Calculated properties

Calculations on the N(O)–Si(Hf) complex in HfZrO4 (Pc) (polar orthorhombic phase, Hf and Zr in alternate (001) planes, charge +3, at a 3-fold site of O, C1 symmetry, local vibrational mode: the highest of 2) with HSE06 at r2SCAN's lattice (remark: its lab check passed, but had no case like this) yield a harmonic vibrational wavenumber of 1027 cm-1.